Calculated properties

amorphous InGaZnO4 of low density (4.75 g/cm³), O atom (bonded to 1 In, 1 Ga and 2 Zn; 3.31 Å from the defect) at an O vacancy holding one H (charge +1; as H on metal; the missing O was bonded to 1 In and 2 Ga; nearest metals In at 2.0 Å, Ga at 2.7 Å, Ga at 2.9 Å, Zn at 3.2 Å and Zn at 3.3 Å) by LAK on r²SCAN geometries (remark: such values missed their lab check; a learned potential made the glass; includes a lasting rearrangement of the glass) => quadrupole coupling C_Q of ¹⁷O -2.11 MHz
Si(110):Cl, reaction SiCl2(g) + Cl* → SiCl3* (insertion in a surface bond) at a surface Si atom, surface supercell of 1.25 nm² by r²SCAN+rVV10 (remark: not checked against measurements; includes the strain of a crowded layer) => adsorption energy before reaction (negative if bound) -0.34 eV, reaction energy (from the separated reactants to the product) -0.96 eV
single N atom on a freestanding h-BN monolayer with one B vacancy by rev-vdW-DF2 on r²SCAN+rVV10 geometries (remark: r2SCAN+rVV10 missed the one such barrier measured; changing places with one of the sheet's atoms may be far easier; partly strain, at r2SCAN+rVV10's lattice constant) => energy relative to the free atom (at the transition state for passing through) -8.22 eV, energy relative to ½ N2 (at the transition state for passing through) -3.11 eV, energy relative to an adatom on the pristine sheet (at the transition state for passing through) -7.71 eV
gaseous GeFI, name: fluoroiodogermylene by CCSD(T)//ωB97X-D3(BJ) (remark: not checked against measurements) => adiabatic ionization energy 9.37 eV, adiabatic electron affinity 1.41 eV
4H-CSi, Ga on the Si site (Ga(Si)), h configuration on the Si sublattice, M(q = 0) = 1 μ_B, M(q = -1) = 0 μ_B by HISS (remark: the carrier changes its orbital on the way; from an extrapolated curve; such barriers missed their lab check, and real ones can be far lower) => classical capture barrier from the configuration-coordinate curves (hole capture at charge -1) 0.00 eV
clean TiN(100), W(CO)6 adsorbed on a full inhibitor layer of butanethiol (bound by BuSH → C4H9S* + ½ H2; 5.6 per nm²), less one molecule per cell,, supercell area of 1.78 nm² by transition-state theory on optB88-vdW//r²SCAN+rVV10 (remark: not checked against measurements; a structure isn't fully relaxed; the reference layer relaxed to a lower form; with estimated vibrations) => Arrhenius activation energy of molecular desorption (250 °C) 0.52 eV, log10 of the rate constant of molecular desorption in s⁻¹ (150 °C) 10.4, log10 of the rate constant of molecular desorption in s⁻¹ (250 °C) 11.6, log10 of the rate constant of molecular desorption in s⁻¹ (350 °C) 12.3
HF adsorbed on bare monoclinic HfO2(-111), coverage 0.76 per nm², reacted: split into F (on Hf) and H (on O), 1 F-H bond opened by ωB97M-V//r²SCAN+rVV10 (remark: not checked against measurements) => reactive adsorption energy from the gas (negative if exothermic) -2.23 eV
Al3Li [Pm-3m], random substitution of aluminum by lithium, 5.8 defects per 100 lattice sites, i.e. 8% of the Al sublattice, static lattice, directionally averaged by r²SCAN + Kubo-Greenwood on PBEsol geometries (remark: not checked against measurements) => residual resistivity 17.2 μΩ cm, residual resistivity per defect concentration 3.0 μΩ cm per % of sites
magnesium-doped ZnO, rocksalt phase, doping level 50% of cation sites, fully relaxed Zn24Mg24O48 supercell, one special quasi-random structure by GGA-PBEsol (remark: the same calculation in r2SCAN+rVV10 missed its lab check) => energy relative to the wurtzite phase -4.0 meV per formula unit
dissociative (e,2e) reaction of gas-phase SiH3Cl leading to neutral SiH3 and the Cl⁺ ion by ωB97M-V//ωB97X-D3(BJ) (remark: not checked against measurements) => thermochemical threshold energy at 0 K 17.69 eV
monoclinic HfO2(001)/amorphous SiO2 stack, O atom (bonded to 3 Hf at 2.04 to 2.13 Å; 2.6 Å from the defect's centre; 4.5 Å into the monoclinic HfO2 from the interface) at interstitial H (charge -1; 4.5 Å into the monoclinic HfO2 from the interface) in a stack by HSE (remark: one small model of the interface) => intrinsic-atomic-orbital (IAO) charge of O (ground state) -0.75 e
bond scission of adsorbed Mo(CH2CHCHCH2)2 that gives Mo(CH2CHCHCH2)(CH2CHCCH2)* and H* on molybdenum (110) by rev-vdW-DF2 (remark: this method missed its lab check; the barrier may be far too high, as the path may not begin at the reactant's lowest pose) => activation barrier from the adsorbed reactant 1.00 eV
the reaction Al(iPr-amd)* → Al* + iPr-amd* on Al-terminated θ-CuAl2(001), iPr-amd: N,N'-diisopropylacetamidinate by harmonic transition-state theory on RPBE//rev-vdW-DF2 (remark: no saddle, as the path falls straight to the products) => log10 of the forward rate constant in s⁻¹ (200 °C) 12.4, log10 of the forward rate constant in s⁻¹ (300 °C) 12.6, log10 of the forward rate constant in s⁻¹ (400 °C) 12.8, log10 of the backward rate constant in s⁻¹ (300 °C, per site at unit coverages) 4.4
gas-phase formation of Si(CH3)3(OCH3) and H2 from SiH(CH3)3 and CH3OH by protonolysis by PW6B95-D3(BJ)//ωB97X-D3(BJ) => reaction enthalpy at 298 K -95.7 kJ/mol
AlMo3 [Pm-3n], freestanding (100) thin film (t = 0.19 nm), 1 atomic layer, both faces Al/Mo-terminated by RPBE on rescaled r²SCAN geometries (remark: not checked against measurements) => excess energy over the bulk crystal (0 K, surplus atoms referred to Al metal) 2.455 eV/atom, excess energy per nominal surface area (0 K, surplus atoms referred to Al metal) 2.37 J/m²
2H-WS2 (P63/mmc) substitutionally doped with bromine to 5.7×10²⁰ cm⁻³ (1.56% of the sulfur sites), layered crystal in bulk form, neutral dopant superlattice, r2SCAN+rVV10 cell parameters of the undoped host, SOC excluded by r²SCAN on r²SCAN+rVV10 geometries (remark: not checked against measurements) => shift of the valence band edge on doping (aligned at the host's cores) -0.022 eV, spectral weight kept by the valence band edge 99 %, share of the valence band edge on Br 0.2 %, spin splitting of the valence band edge (minority minus majority) 0.003 eV, shift of the conduction band edge on doping (aligned at the host's cores) -0.095 eV, spectral weight kept by the conduction band edge 84 %
the aqueous cleavage of the In-Sb bond of InCl2(H2O)-SbH2 (a cluster model of InSb) by H3PO4, 3 further explicit waters, etchant at 1 mol/L, a path on which the metal first binds the new group by LC-ωPBE-D3(BJ)/SMD//B3LYP-D4 (remark: this method missed its lab check; the metal has fewer neighbors than in many solids, so may react far more easily than its film; the metal may hold too few waters; ωB97M-V's barriers on metals are below measured ones) => Gibbs energy barrier at 25 °C (largest rise from the reactants or any minimum reached first) 84.6 kJ/mol, log10 of the Eyring rate per bond in s⁻¹ (25 °C, 1 mol/L of etchant) -2.0
a-InGaZnO (In:Ga:Zn = 1:3:2) with one O atom replaced by N, O site, original bond lengths 1.89 Å (Ga) and 1.99, 1.99, 2.00 Å (Zn) by HISS (remark: a learned potential made the glass; not checked against measurements, and a related check on crystals missed; a single hole may be bound too weakly; one site in one model) => effective correlation energy U -0.45 eV
an antiparallel bilayer of SnS2 in AbC AcB stacking, sites lettered from the bottom, anions in capitals by HSE06 on r²SCAN+rVV10 geometries (remark: not checked against measurements) => calculated band gap 2.3 eV
dehydrated amorphous SiO2 surface exposing strained silicon atoms and bearing 1.4 free OH groups per square nanometer, surface Si atom (bonded to 4 O, and to N of the adsorbate; 1.5 Å below the adsorbate-free surface's top heavy atom) beside intact adsorbed benzotriazole, θ = 0.69 nm⁻² by PBEsol ΔSCF on r²SCAN+rVV10 geometries (remark: its lab check passed, but had no case like this; one small patch, and a learned potential made the glass; the surface is metastable, as it has a lower form) => core-level Si 2p3/2 binding energy (from the vacuum level of the adsorbate-free surface, calibrated to one measured line) 108.96 eV, core-level Si 2p3/2 binding-energy shift (relative to the substrate's own line) 0.39 eV
gaseous Ge(SiH3)2⁻, doublet, anion of: bis(silyl)germanium by ωB97X-D3(BJ) => zero-point energy 1.315 eV
shorted FeCAP made of (111)-oriented Pca21 Hf0.5Zr0.5O2 and Ru(0001) electrodes, 6 cation planes thick, ordered alloy, at +1% biaxial strain, hcp Ru strained to fit the film, abrupt single-domain model, polarization counted from cubic fluorite by PBEsol with a finer k-mesh on r²SCAN+rVV10 geometries (remark: the same calculation in r2SCAN+rVV10 missed its lab check; includes any change in the interface's bonding) => change in the electron barrier on polarization switching (pointing away from the electrode minus toward it) -0.18 eV
gas-phase reaction GaH2I → GaH + HI by CCSD(T)//PBE0-D3(BJ) (remark: not checked against measurements) => reaction enthalpy at 298 K 185.9 kJ/mol
polar orthorhombic HfO2 (space group 29) with cation-site Gd at 6.25% and compensating O vacancies on 1.56% of the O sublattice, (111)-oriented film, ε = -2% (biaxial), one Hf30Gd2O63 special quasirandom structure, monodomain, x1 along the long cell axis, x3 along P referenced to fluorite by GGA-PBEsol (remark: not checked against measurements) => elastic constant C11 406 GPa, elastic constant C22 390 GPa, elastic constant C33 382 GPa, elastic constant C23 137 GPa, elastic constant C13 140 GPa, elastic constant C12 173 GPa